Li2MgNi2 (R-3m)
functional: PBEsol
V/N: 12.7 Å³ per atom